r2SCAN+rVV10 run on hexagonal Ru (0001) on top of hexagonal BaAg5 (0001) finished: ideal work of separation = 2.72 J/m^2, shortest interatomic distance across the interface = 2.64 Å, contact potential difference V_CPD = 0.830 eV
r2SCAN+rVV10 run on Co2Si-type Ni2Ge (001) on top of hexagonal ZnO (11-20) (remark: this method failed a lab check: work of separation) finished: ideal work of separation = 1.68 J/m^2